Simulation summary

G0W0@ωB97X-D3(BJ)//ωB97X-D3(BJ) gives gaseous ZnCl2(PH3) (name: dichloro(phosphine)zinc) (remark: not checked against measurements) an IE of occupied level 8, numbered from the top with degenerate levels merged of 22.8 eV, an IE of occupied level 9, numbered from the top with degenerate levels merged of 23.8 eV and an IE of occupied level 10, numbered from the top with degenerate levels merged of 24.1 eV.
hybrid DFT (HSE06) gives a carbon interstitial defect (C_i) in monoclinic ZrO2 in P2_1/c, no. 14 (total spin moment of 1 μB in the +1 charge state and 0 μB in the 0 charge state) (remark: one charge is never the lowest (negative U); the host also self-traps holes; such values missed their lab check) a free-to-bound emission linewidth at 0 K (hole capture in charge state 0) of 0.65 eV.
r2SCAN on r2SCAN+rVV10 geometries gives a surface O atom (bonded to 2 La, and to C of the adsorbate; 1.2 Å above the adsorbate-free surface's top heavy atom) beside reacted hexafluorobutadiene (split into 3 × F (on La) and C4F3 (on La and O)) on bare hexagonal La2O3(0001) (coverage 0.83 per nm²) (remark: other products may be lower; a little less sure, as it converged slowly) a Q_Bader of O (final state, incl. core-hole charge) of -0.75 e.
DFT (r2SCAN) predicts that cleavage through a sheet of Ge on Si sites in the (001) plane of MoSi2 in I4/mmm (C11b structure, 2.44 Ge per nm² or 1 per 4 primitive cells of the plane, neutral cell, cut between atomic planes 1.33 Å apart, with Si outermost on both sides) has a rigid decohesion energy at an opening of 0.25 Å of 0.378 J/m2, a rigid decohesion energy at an opening of 0.45 Å of 0.978 J/m2, a rigid decohesion energy at an opening of 0.58 Å of 1.410 J/m2, a rigid decohesion energy at an opening of 0.65 Å of 1.644 J/m2, a rigid decohesion energy at an opening of 0.9 Å of 2.443 J/m2 and a rigid decohesion energy at an opening of 1.4 Å of 3.641 J/m2.
harmonic transition-state theory on RPBE//rev-vdW-DF2 gives the reaction SiH2I2* → SiHI2* + H* on Co/Si-terminated CoSi(100) precovered with 0.6 iPr-dad per nm² (1.56 nm² cell, iPr-dad: 1,4-diisopropyl-1,4-diazabutadiene) (remark: an adsorbed state may be short-lived; it may split as it lands) a log10 of the forward rate coefficient in s⁻¹ at 200 °C of 10.8, a log10 of the forward rate coefficient in s⁻¹ at 300 °C of 11.2 and a log10 of the forward rate coefficient in s⁻¹ at 400 °C of 11.6.
RPBE gives a single Mn atom adsorbed on Ir(110) (remark: the same calculation in r2SCAN+rVV10 missed its lab check on barriers) a minimum activation energy for surface diffusion by hopping of 0.431 eV, a ΔE_hop, second easiest direction of 1.128 eV and an E_a for exchange with a surface atom of 1.042 eV.
r2SCAN ΔSCF on r2SCAN+rVV10 geometries gives a C atom (in C8H8O2Ru; bonded to H, 2 C and Ru; one of 4 alike) of reacted tricarbonyl(1,3-cyclohexadiene)ruthenium (split into C8H8O2Ru (on Cu) and CO (on Cu)) on pristine copper (111) substrate (1.14 nm⁻² coverage) (remark: not checked against measurements; other products may be lower) a core-level C 1s binding-energy shift (relative to C bonded to H, 2 C and Ru in gaseous Ru(chd)(CO)3, a mean over 4 such atoms, after adding the adsorbate-free surface's work function) of -1.76 eV, an initial-state part of the C 1s shift (relative to C bonded to H, 2 C and Ru in gaseous Ru(chd)(CO)3, a mean over 4 such atoms, after adding the adsorbate-free surface's work function) of 0.57 eV and a final-state (screening) part of the C 1s shift (relative to C bonded to H, 2 C and Ru in gaseous Ru(chd)(CO)3, a mean over 4 such atoms, after adding the adsorbate-free surface's work function) of -2.33 eV.
HSE06//r2SCAN+rVV10 predicts that the reaction 1/2 F2(g) → F(surface) on initially bare 4H-SiC(11-20) after adsorption of 7.5 F per nm² (surface unit cell of 1.07 nm²) (remark: r2SCAN+rVV10 missed its lab check on metals) has a mean ΔE_rxn from zero up to this coverage of -4.50 eV and an interval-averaged reaction energy (coverage from 3.7/nm² to the current coverage) of -4.49 eV.